{"formula": "bare Ru(0001) surface", "case": "N atom (bonded to 2 H and C, and to Ru of the surface) of intact adsorbed BuNH2, surface coverage 0.99 nm⁻²", "xc": "r²SCAN on r²SCAN+rVV10 geometries", "ground-state Bader charge of N [e]": -1.17, "N Bader charge (core-hole state, incl. hole charge) [e]": -1.28, "gain in QTAIM electron population of the adsorbate due to the core hole (exaggerates the charge transfer)": 0.50}